DFT results

When ZnO:Ti (P6_3mc, N_Ti = 5.9×10²⁰ cm⁻³, substitutional on 1.39% of the Zn sublattice) (regularly spaced neutral dopants, constrained to the pristine r2SCAN cell, no SO coupling) is calculated with LAK on r2SCAN geometries (remark: not checked against measurements), the shift caused by doping in the lowest of the levels split from the top of the valence band is -0.307 eV, the SW of the lowest VBM sublevel is 18 %, the valence band edge shift due to doping (second split component from the bottom) is 0.059 eV and the spectral weight in the next-to-lowest level arising from valence band edge splitting is 73 %.